{"compound": "ScBN₂", "space_group": "Pmmn, No. 59", "method": "rev-vdW-DF2", "density of states within about 0.2 eV of the Fermi level [states/eV per atom]": 0.164}
{"compound": "AuBSi", "space_group": "P6₃/mmc, No. 194", "method": "MACE-MPA-0 (machine-learned potential)", "remark": "doubtful: it relaxed to a cell whose proportions differ from the given one's by over 8%", "lowest optical phonon at the zone centre (negative if imaginary) [cm⁻¹]": -173.9}
{"compound": "TaNbO₅", "space_group": "Pm, No. 6", "system": "biaxially strained by +1% in the (001) plane", "method": "PBEsol", "remark": "doubtful", "hole mass (harmonic mean over directions) [m_e]": 2.175}
{"compound": "Pb₃ZrNb₂O₉", "space_group": "Pm, No. 6", "method": "MACE-MPA-0 (machine-learned potential)", "lowest optical phonon at the zone centre (negative if imaginary) [cm⁻¹]": 23.84}
{"compound": "AuAlTeSe", "space_group": "Pmm2", "method": "PBEsol+D3(BJ)", "volume [Å³/atom]": 22}
{"compound": "KO3Cl", "space_group": "Pnma", "method": "LDA", "electron effective mass [m_e]": 2.43}
{"compound": "hcp Cu", "system": "[112̄0] axis strained uniaxially by +3%", "method": "PBE", "lowest optical phonon at the zone centre (negative if imaginary) [cm⁻¹]": 98.41}
{"compound": "MgZr2N3Br", "space_group": "P4/mmm", "system": "on the lattice of MgZr2N3I", "method": "optB86b-vdW", "calculated band gap [eV]": 0.0}
{"compound": "HfPtS₂Se₂", "space_group": "P3m1, No. 156", "system": "+2% uniaxial deformation along [11̄00], cell otherwise fixed", "method": "LDA", "calculated smallest direct gap [eV]": 1.179}
{"compound": "SnSi₁₃", "space_group": "R3, No. 146", "method": "GFN1-xTB (tight binding)", "calculated band gap [eV]": 0.5}
{"compound": "ordered Sc₀.₅Al₀.₅N", "space_group": "R3̄m, No. 166", "system": "R3̄m ordered phase, 25% dissimilar pairs", "method": "r²SCAN", "volume [Å³/atom]": 10}
{"compound": "ZnPbPSb", "space_group": "Pmm2, No. 25", "method": "PBE", "formation energy [eV/atom]": 0.1}